First-principles data

Task: estimate the DFT-r2SCAN result for BeSe [F-43m] (in tension along [100], other stresses relaxed) (remark: past the first instability in r2SCAN).
Answer: bond distance r_Be–Se (bond with the largest elongation, ε_tensile = 30%) 2.431 Å, bond distance r_Be–Se (bond with the largest elongation, ε_tensile = 32.5%) 2.453 Å, bond distance r_Be–Se (bond with the largest elongation, ε_tensile = 35%) 2.476 Å, bond distance r_Be–Se (bond with the largest elongation, ε_tensile = 37.5%) 2.500 Å, bond distance r_Be–Se (bond with the largest elongation, ε_tensile = 40%) 2.525 Å and bond distance r_Be–Se (bond with the largest elongation, ε_tensile = 42.5%) 2.550 Å